How well do first-principles methods describe HgCoC4N4S4 (I-4)?

Lattice constant a. Calculations give 11.1 Å with r2SCAN meta-GGA. Experiment gives 11.11 Å.

Lattice constant c. Calculations give 4.588 Å with r2SCAN meta-GGA. In the lab it is 4.382 Å (tetragonal).